Simulation summary

* ZrNb2CrC4 (space group R3m): PBEsol DOS near EF (about ±0.2 eV) 0.468 states/eV per atom, spin polarization ratio near the Fermi energy 25.07 %, Hill shear modulus 184.1 GPa, Young's modulus (Voigt–Reuss–Hill average) 453.3 GPa, C11 507.9 GPa, C12 156.5 GPa
* ErNiAl (space group No. 189): TASK DOS near EF (about ±0.2 eV) 0.981 states/eV per atom, spin polarization ratio near the Fermi energy -29.68 %, highest spin magnetic moment among all atomic sites 2.817 Bohr magnetons
* Co2Pt5Ni3(100) surface (space group No. 12), 16.3 Å film: r2SCAN DOS near EF (about ±0.2 eV) 0.839 states/eV per atom, spin polarization ratio near the Fermi energy -60.19 %, highest spin magnetic moment among all atomic sites 2.269 Bohr magnetons
* MnGaB(110) surface (space group No. 65), 5.5 Å film: r2SCAN (remark: doubtful: the cells may be in different spin or electronic states, so their differences needn't come from the stated change) DOS near EF (about ±0.2 eV) 0.233 states/eV per atom, spin polarization ratio near the Fermi energy -8.54 %
* WMo2CrN4 (space group No. 187): BEEF-vdW DOS near EF (about ±0.2 eV) 0.523 states/eV per atom
* Ir2B3 (space group No. 194): LDA DOS near EF (about ±0.2 eV) 0.228 states/eV per atom
* Yb3AuIn3Ge2(10-10) surface (space group No. 189), 18.9 Å film: HSE06 DOS near EF (about ±0.2 eV) 0.242 states/eV per atom
* gamma′-trinickel aluminide(311) surface, 4.2 Å film: vdW-DF2 DOS near EF (about ±0.2 eV) 1.149 states/eV per atom, spin polarization ratio near the Fermi energy -26.41 %, highest spin magnetic moment among all atomic sites 0.308 Bohr magnetons
* FePt2Au (space group R-3m), (11-20) surface, 8.3 Å film: HSE06 DOS near EF (about ±0.2 eV) 0.271 states/eV per atom, spin polarization ratio near the Fermi energy -27.63 %, highest spin magnetic moment among all atomic sites 3.470 Bohr magnetons
* BaSrIn(110) surface (space group No. 216), 5.8 Å film: HSE06 DOS near EF (about ±0.2 eV) 1.390 states/eV per atom
* TaCo2Ni, thin (100)-oriented layer, about 9 Å thick, with Cu for the outermost Co: PBEsol DOS near EF (about ±0.2 eV) 0.918 states/eV per atom, spin polarization ratio near the Fermi energy -10.70 %, highest spin magnetic moment among all atomic sites 0.579 Bohr magnetons
* IrRhAl4 (space group No. 12): r2SCAN DOS near EF (about ±0.2 eV) 0.197 states/eV per atom
* RhPdAs(100) surface (space group No. 129), 9.6 Å film: PBEsol DOS near EF (about ±0.2 eV) 0.488 states/eV per atom
* TaMoN (space group P4/nmm), (110) surface, 8.7 Å film: HSE12s DOS near EF (about ±0.2 eV) 0.345 states/eV per atom
* rhodium monoarsenide(100) surface (space group No. 62), 11.2 Å film: PBEsol DOS near EF (about ±0.2 eV) 0.645 states/eV per atom
* WVO4(110) surface (space group No. 109), 9.4 Å film: OFR2 DOS near EF (about ±0.2 eV) 0.319 states/eV per atom
* BaMg2Ga6(100) surface (space group No. 71), 4.3 Å film: HSE06 DOS near EF (about ±0.2 eV) 0.253 states/eV per atom
* Sc2In3 (space group No. 83): r2SCAN DOS near EF (about ±0.2 eV) 0.646 states/eV per atom
* BaRuZnP, thin (100)-oriented layer, about 8 Å thick (on the ordered crystal's own axes), with Fe for the outermost Ru: PBEsol DOS near EF (about ±0.2 eV) 0.721 states/eV per atom, spin polarization ratio near the Fermi energy -43.49 %, highest spin magnetic moment among all atomic sites 1.053 Bohr magnetons
* MgZr3N4 (space group I4/mmm): vdW-DF-cx DOS near EF (about ±0.2 eV) 0.221 states/eV per atom
* ordered NiTe0.5Se1.5 (space group No. 166), 2D slab, 2 layers: HSE06+D3(BJ) DOS near EF (about ±0.2 eV) 0.344 states/eV per atom
* Ag7Al(100) surface (space group No. 139), 6.1 Å film: EV93 DOS near EF (about ±0.2 eV) 0.310 states/eV per atom
* Mo2SeTe3 (space group Pm), sheet, 3 layers: rVV10 DOS near EF (about ±0.2 eV) 0.311 states/eV per atom
* Rh3Co4 (space group R3m), (11-20) surface, 3.9 Å film: PBEsol DOS near EF (about ±0.2 eV) 1.651 states/eV per atom, spin polarization ratio near the Fermi energy -29.39 %, highest spin magnetic moment among all atomic sites 1.964 Bohr magnetons